Simulation summary

crystal & symmetry & system & functional & remark & result \\
\hline
SnO$_{2}$ & - & Sb$_{Sn}$ defect in a sheet, 1 in 12 & DFT-r2SCAN & doubtful & work function 5.14 eV \\
Ca$_{2}$Au$_{2}$AsSb & P3m1, #156 & (11-20) face, 9.0 Å film & MVS & - & electron affinity 3.02 eV \\